First-principles data

Calculations on an orthorhombic SrRuO3 (101)/rock-salt TbAs (100) stack with r2SCAN+rVV10 yield a work of separation of 3.32 J/m², a shortest distance across of 2.22 Å and a contact potential of 1.04 eV.
With r2SCAN+rVV10, we obtain for a fcc Ag (100)/WC-type MoP (10-10) stack a work of separation of 1.85 J/m², a shortest distance across of 2.40 Å and a contact potential of -1.05 eV.